{"compound": "CoRu2Ag", "space_group": "P4/mmm", "method": "PET-OMat-S (machine-learned potential)", "formation energy per atom [eV/atom]": 0.41}
{"compound": "SrCaFeGeO6", "space_group": "P42/mmc", "method": "PBEsol+SOC", "magnetization M [Bohr magnetons per atom]": 0.38}